DFT results

AuAsSe in P2$_{1}$/m (under 6 GPa) was studied in mBEEF (remark: doubtful), where its density of states N(E) averaged over approximately E$_{F}$ ± 0.2 eV equals 0.338 states/eV per atom.

Within PBEsol, Ti$_{3}$Pd$_{5}$ in P4/mmm (-1.2% uniaxial deformation along [100]) is found to have a density of states N(E) averaged over approximately E$_{F}$ ± 0.2 eV of 0.680 states/eV per atom, an energy difference ΔE with respect to the unstrained lattice of 0.366 meV per atom and a longitudinal stress in uniaxial tension (+) or compression (−) of -0.515 GPa.